* AlN [P63mc], Li_i at the I2 fault lying in the (0001) plane, charge +1: PBEsol on r2SCAN geometries (remark: not checked against measurements) segregation energy (on the lowest site in the fault, negative if bound, from the side of the polar fault on which the guest's energy is lower) -0.189 eV
* CH2C(CH2)N on Si-terminated NiSi2(111): r2SCAN+rVV10//rev-vdW-DF2 (remark: the same calculation in rev-vdW-DF2 missed its lab check) formation energy (against CH4(g), NH3(g) and H2(g)) 3.15 eV
* wurtzite AlN co-doped with Ca (16.7% of cation sites) and Ge (16.7% of cation sites), stress-free, one quasi-random Al32Ca8Ge8N48 cell: HSE06 hybrid DFT longitudinal sound speed along c at open circuit 9.13 km/s
* layer of NH2 adsorbed on the silicon-terminated (210) face of HfSi (indexed with b < c < a), 1.07 nm² cell: rev-vdW-DF2 (remark: the surface itself rearranges; at best metastable in rev-vdW-DF2) work function (13.1 per nm²) 2.79 eV, mean Bader charge per adsorbate (13.1 per nm²) -0.67 e
* adlayer of acac on Ni/Si-terminated NiSi(010) (axes b < a < c), 1.73 nm² cell, acac: acetylacetonate: r2SCAN+rVV10//rev-vdW-DF2 (remark: not checked against measurements) mean formation energy per adsorbate (0.6 per nm², against CH4(g), H2O(g) and H2(g)) 2.74 eV, mean formation energy per adsorbate (1.2 per nm², against CH4(g), H2O(g) and H2(g)) 2.75 eV, mean formation energy per adsorbate (1.7 per nm², against CH4(g), H2O(g) and H2(g)) 2.87 eV, mean formation energy per adsorbate (2.3 per nm², against CH4(g), H2O(g) and H2(g)) 2.98 eV, mean formation energy per adsorbate (2.9 per nm², against CH4(g), H2O(g) and H2(g)) 3.50 eV, mean formation energy per adsorbate (3.5 per nm², against CH4(g), H2O(g) and H2(g)) 3.89 eV
* Rh(Me-amd)(CO)2 adsorbed on Rh(111), Me-amd: N,N'-dimethylacetamidinate: rev-vdW-DF2 (remark: this method missed its lab check on binding energies) harmonic free energy of adsorption at 10 Pa (200 °C) -1.97 eV, harmonic free energy of adsorption at 10 Pa (300 °C) -1.63 eV, harmonic free energy of adsorption at 10 Pa (400 °C) -1.30 eV
* zinc-blende GaP [F-43m], arsenic interstitial migration, path: the lowest for long-range travel, charge -1: HSE06 hybrid DFT (remark: not checked against measurements) migration barrier 1.08 eV
* molybdenum vacancy in an isolated 2H-phase MoS2 monolayer stretched biaxially by 4%: dielectric-dependent range-separated hybrid r2SCAN (remark: such values missed their lab check) transition level above valence band (+1/0) 0.10 eV, transition level below conduction band (+1/0) 1.66 eV, transition level relative to the vacuum level (+1/0) -6.26 eV, transition level above valence band (0/-1) 1.06 eV, transition level below conduction band (0/-1) 0.70 eV, transition level relative to the vacuum level (0/-1) -5.31 eV
* P + Br dissociation channel of the isolated PBr molecule: B2GP-PLYP-D3(BJ)//ωB97X-D3(BJ) (remark: not checked against measurements) bond dissociation energy at 0 K 2.70 eV
* diamond cubic Si [Fd-3m], B_i, charge 0, spin 1/2, about Cs symmetry, nucleus: Si with 4 Si at 2.35 to 2.36 Å, 5.61 Å from the atom with the most spin, mean of 2 alike: DD-PBE0 on HSE06 geometries (remark: this charge is never the stable one; the isotropic part lacks core polarization) isotropic ²⁹Si hyperfine coupling a -23.3 MHz, axial ²⁹Si hyperfine coupling b (A∥ = a + 2b) -2.20 MHz
* nonpolar orthorhombic Pbcn polymorph of HfO2 at cation fractions of 3.12% Al and 3.12% Ta, stress-free, one quasi-random Hf30AlTaO64 cell: r2SCAN+rVV10 (remark: not checked against measurements) energy relative to the polar Pca21 phase 40.1 meV per formula unit
* anatase TiO2, Cu_Ti, charge 0, spin 3/2, about C2v symmetry, nucleus: O with 2 Ti at 1.92 Å and 1 Cu at 1.97 Å, 1.97 Å from the atom with the most spin: PBEsol on HSE06 geometries (remark: a lower, rearranged state exists; the sign means little, as η is near 1) quadrupole coupling eQVzz/h of ¹⁷O -3.18 MHz